compound, symmetry, theory, magnetic moment [μB per atom]
sodium hexafluorostannate(IV), P4_2/mnm, r2SCAN+rVV10, 0.0
actinium(III) fluoride, Pmmn, r²SCAN, 0.0
MgZnGa, P4/nmm, GGA-PBEsol, 0.0
ullmannite-type PdSbS, P213, r²SCAN, 0.0
indium selenobromide, R3m, r2SCAN+rVV10, 0.0
silver tetrachloroaurate, C2/c, r2SCAN+rVV10, 0.0
LiTiRuGe, F-43m, r²SCAN, 0.2
MgPtGa2, Fm-3m, r²SCAN, 0.0
BePO2N, Cc, r2SCAN+rVV10, 0.0
rubidium tetrafluoroaluminate, P4/mmm, r²SCAN, 0.0
lithium zinc vanadate, Ima2, r²SCAN, 0.0
Be2SnF6, C2, r2SCAN+rVV10, 0.0
vanadia, P4/n, r2SCAN+U+rVV10, 0.0
IrSi2, Fm-3m, r²SCAN, 0.0
BiAuSeBr2, Cmcm, r2SCAN+D4, 0.0
BiAlO4, I4_1md, r²SCAN, 0.0
dirubidium trimolybdate, Pnma, r²SCAN, 0.0
dipalladium oxide, Pn-3m, r²SCAN, 0.0
LiMgSb, Pnma, r2SCAN+rVV10, 0.0
LiHf2TiN4, I-4m2, r²SCAN, 0.0
potassium monophosphide, P2_12_12_1, r2SCAN+rVV10, 0.0
LiPb3InSe5, Cm, r2SCAN+rVV10, 0.0
ZnAlSbTe, Pmn2_1, r2SCAN+rVV10, 0.0
palladium dibromide, Pnnm, r2SCAN+rVV10, 0.0